Computed values

According to r²SCAN, interstitial H near the SiO2/4H-SiC interfaces on both polar faces (model 3) (depth 3.1 Å in the amorphous SiO2 from interface 1 with the Si-face (0001) 4H-SiC, bonds to 1 O when charged +1, to 1 Si when charged -1) (remark: one site in one model; a metastable level in HSE06; its rebonding leaves an atom further out short of a bond; the defect moves or rebonds away from this site; the same calculation in HSE06 missed its lab check) has a thermodynamic transition level ε(0/-1) relative to the 4H-SiC valence band maximum of 1.33 eV.